Computed values

crystal, symmetry, case, theory, remark, result
gaseous MoO(OH), -, name: hydroxooxomolybdenum, ωB97M-V without VV10//ωB97X-D3(BJ), not checked against measurements, mean electronic polarisability at zero frequency 8.01 Å^3
AlP, F-43m, "In on Al's site at the intrinsic stacking fault on (111), charge 0, relative to its site in the bulk", r²SCAN (VASP), not checked against measurements, "site energy at 0.4 Å from the fault center toward the cation face (hexagonal stacking) -0.017 eV; relative defect energy ΔE at a hexagonal (h) site 2.8 Å from the fault mid-plane towards the anion-polar face -0.019 eV; E_seg (cubic stacking, 3.6 Å from the fault midplane toward the cation face) 0.004 eV; relative defect energy ΔE at a cubic (k) site 5.9 Å from the fault mid-plane towards the anion-polar face 0.002 eV; E_seg (cubic stacking, 9.9 Å from the fault midplane toward the cation face) 0.000 eV"
"trisilylamine adsorbed on a free monolayer of MoS2, with one top S in 16 missing", -, "coverage 0.72 per nm², intact", r²SCAN+rVV10, -, adsorbate net charge from Bader analysis 0.00 e; vacuum level shift upon adsorption -0.02 eV
gaseous Co(NH2)(chd), -, "name: amido(1,3-cyclohexadiene)cobalt", ωB97M-V//ωB97X-D3(BJ), not checked against measurements; a ground state's spin is unsure, adiabatic ionization potential 6.44 eV; EA_adiab 0.54 eV
amorphous In-Ga-Zn oxide (In:Ga:Zn = 2:3:1), -, "O atom (bonded to 1 In, 1 Ga and 1 Zn at 1.82 to 2.10 Å), defect-free, quenched sample 1", r²SCAN, such values missed their lab check; a learned potential made the glass, ¹⁷O NMR quadrupolar coupling parameter C_Q 3.83 MHz; EFG asymmetry parameter η 0.81
amorphous phase of In-Ga-Zn-O with 2:1:3 cation stoichiometry, -, "In atom (neighbours O at 2.08, 2.12, 2.18, 2.21, 2.27 and 2.29 Å; nearest metal Zn at 3.11 Å; 3.53 Å from the defect) at an O vacancy (charge +1; the missing O was bonded to 2 In and 2 Zn; nearest metals Zn at 2.0 Å, In at 2.1 Å, In at 2.4 Å, Zn at 2.8 Å and In at 3.4 Å)", LAK on r²SCAN geometries, a learned potential made the glass; it may ionize in a larger cell; this form is never the stable one in HSE06, Ns↑ − Ns↓ in the atom's PAW sphere 0.003 electrons; np↑ − np↓ within the atomic PAW sphere -0.001 electrons; atomic d spin population ρd within the PAW radius 0.000 electrons
hydrogenated amorphous silicon carbide (SiC:H) with 42% H (modelled as Si40C44H60), -, "reaction Si-Si + NH3 → Si-NH2 + H-Si of one molecule with one Si-Si bond, at one 2.39 Å bond picked for a low product, with the attacked Si bonded to 1 H, 2 C and 1 Si, and the leaving Si to 2 C and 2 Si at angles of 95°, 115° and 130° to the bond", rev-vdW-DF2 on r²SCAN+rVV10 geometries, not checked against measurements; the glass is a bond-switching model; other bonds change too, E(pre-reaction complex) − E(empty glass) − E(free molecule) -0.02 eV
3C-silicon carbide, No. 216, "defect pair of a missing carbon atom and a nitrogen substitutional on carbon (VC–NC), 3C polytype, charge 0, spin 1/2, about Cs symmetry, nucleus: Si with 2 C at 2.01 to 2.02 Å and 3 Si at 2.37 to 2.64 Å, 2.63 Å from the atom with the most spin", DD-PBE0 on HSE06 geometries, the isotropic part lacks core polarization, isotropic hyperfine interaction with the ²⁹Si nucleus 77.6 MHz; ²⁹Si anisotropic hyperfine parameter b (with A∥ = a + 2b) -7.52 MHz
MnP-type nickel monosilicide, -, "interstitial oxygen diffusion, path: the lowest for long-range travel along one line", PBEsol, not checked against measurements, diffusion energy barrier 0.34 eV
a-InGaZnO₄, -, "O atom (bonded to 1 Ga and 2 Zn; 2.77 Å from the defect) at an O vacancy (charge +2; the missing O was bonded to 2 Ga and 1 Zn; nearest metals Ga at 2.1 Å, Zn at 2.2 Å, Ga at 2.6 Å, Zn at 3.0 Å and In at 3.2 Å)", HSE06 on r²SCAN geometries, such values missed their lab check; a learned potential made the glass, ¹⁷O NMR quadrupolar coupling parameter C_Q 5.81 MHz
the aqueous cleavage of the Si-N bond of Si(NHSiH3)2(OH)-NHSiH3 (a cluster model of silicon nitride) by HF with H3PO4, -, "3 further explicit waters, etchant at 1 mol/L, its parts already together, an alternative to the lowest path found, associative path", LC-ωPBE-D3(BJ)/SMD//B3LYP-D4, this method missed its lab check; ωB97M-V's Si-N barriers are far below those from measured etch rates, Gibbs free energy barrier at 25 °C (largest rise from the reactants or any preceding minimum) 46.4 kJ mol⁻¹
gaseous W(SiH3O)(OH)Cl2, -, -, PW6B95-D3(BJ)//ωB97X-D3(BJ), strong spin-orbit coupling is left out, relative energy of the singlet (triplet taken as zero) 17.5 kJ mol⁻¹
Al(C2H5)(acac) adsorbed on Al/Ir-terminated IrAl(110), -, acac: acetylacetonate, rev-vdW-DF2, this method missed its lab check, "E_f (vs. Al(s), CH₄(g), H₂O(g), H₂(g)) 2.44 eV"
Cl substituting for Si at the coincidence interface of tetragonal WSi2(110) with Si-terminated 3C-SiC(111), -, "substituting on the most compressed Si site, one solute atom per 0.71 nm², matched at 4:9 surface cells, rotated by 0.2°, SiC strained by -1.7% and -2.5%", r²SCAN, "not checked against measurements; an idealized interface, with no sites tried inside the SiC", energy change on moving the solute from a substitutional site in bulk WSi₂ to the segregation site -0.92 eV
diamond cubic silicon, No. 227, "defect pair of oxygen at an interstitial site and hydrogen at an interstitial site (Oᵢ–Hᵢ), charge 0, spin 1/2, about Cs symmetry, nucleus: Si with 1 H at 1.72 Å and 3 Si at 2.32 Å, with the most spin", r²SCAN on HSE06 geometries, this charge is never the stable one; probably depends on the cell's size, spin density integrated over the atom's Voronoi cell 0.198 electrons
O vacancy in the vicinity of the a-Al₂O₃/a-HfO₂ interface, -, "5.1 Å into the amorphous Al2O3 from interface 2, at a site bonded to 3 Al", HSE06, one site in one model; a metastable level; not converged with the cell's size; a lower structure may be missing; this method missed its lab check; includes rebonding, "vertical charge transition level above the VBM of amorphous HfO₂ (charge +1 → +2) 0.78 eV; E_rel (q: +1 → +2, after the vertical transition) 2.84 eV; offset ΔQ of the potential energy minima in the configuration coordinate diagram, +2/+1 14.0 amu^½ Å"